Calculated properties

Sr-substituted Pbca Hf0.5Zr0.5O2 (antipolar orthorhombic), Sr/(all cations) = 6.25%, compensating O vacancy site fraction = 3.12%, epitaxially strained to the (111) plane of the polar phase at 0% biaxial strain, in its own lowest-energy orientation, single Hf15Zr15Sr2O62 SQS; GGA-PBEsol (remark: not checked against measurements); calculated E_gap (counting any defect levels): 3.83 eV
tetragonal (P42/nmc) HfO2 with Pr on 6.25% of the cation sites and compensating vacancies on 1.56% of the O sites, stress-free, one quasi-random Hf30Pr2O63 cell; r²SCAN+rVV10 (remark: not checked against measurements; the tetragonal cell is distorted, and is tetragonal only on average; 4f levels left out); calculated E_gap (counting any defect levels): 4.76 eV